First-principles data

compound & system & method & remark & result \\
\hline
AlN(10-10), with one OH on each top Al and one H on each top N & band of the N-H stretch of weakly hydrogen-bonded NH bonded to three Al (the lower in wavenumber of 2 such; one mode per cell) at the reacting site after the step O-H* + MoO2Cl2 → O-MoO2Cl* + HCl, 0.9 nm² cell & r²SCAN+rVV10 & the product may have lower forms; rough for a hydrogen-bonded group & anharmonic frequency (Morse estimate) 3175 cm^-1 \\
BH$_{3}$* → BH$_{2}$* + H* on Ir(111) with 2.5 nm⁻² of preadsorbed N,N'-dimethylacetamidinate & 1.61 nm² cell, Me-amd: N,N'-dimethylacetamidinate & rev-vdW-DF2 & this method missed its lab check on clean surfaces' barriers; no saddle was found on the path; the clean surface's cell may differ in width; the clean surface's value is doubtful; further bonds break past the saddle; the top lies below the separated reactants or products & shift in the gas-referenced energy maximum of the proposed path relative to the clean surface 0.14 eV \\
SiH$_{3}$CH$_{3}$* → CH$_{3}$* + SiH$_{3}$* on C54-TiSi$_{2}$(111) (Si-terminated) with 3.7 N(CH$_{3}$)$_{2}$/nm² preadsorbed & 1.36 nm² surface supercell & r²SCAN+rVV10//rev-vdW-DF2 & the same calculation in rev-vdW-DF2 missed its lab check on clean surfaces' barriers; the layer rearranges into a higher form than its reference, and a lower one may exist & activation energy from the adsorbed reactant 1.92 eV; reverse E$_{a}$ relative to isolated adsorbed products 1.54 eV; E$_{TS}$ relative to the gas-phase reactant 1.63 eV \\
hexagonal GaN & rhodium interstitial defect, charge 0, spin 1/2, about C1 symmetry, nucleus: Ga with 4 N at 1.91 to 1.95 Å, 4.16 Å from the atom with the most spin & PBEsol on HSE06 geometries & - & C$_{Q}$(⁶⁹Ga) -4.27 MHz; spin-up minus spin-down electron count in the atom's Voronoi cell 0.010 electrons \\